{"compound": "splitting of surface-bound cyclo[C(CC)CCCHCHCH] into the adsorbed fragments cyclo[CCCCHCHCH] and C2 on ruthenium (10-15)", "method": "harmonic transition-state theory on rev-vdW-DF2", "remark": "this method missed its lab check on barriers", "log10 of the forward rate constant in s⁻¹ (200 °C)": -0.3, "log10 of the forward rate constant in s⁻¹ (300 °C)": 2.2, "log10 of the forward rate constant in s⁻¹ (400 °C)": 3.9, "log10 of the backward rate constant in s⁻¹ (300 °C, per site at unit coverages)": 1.7}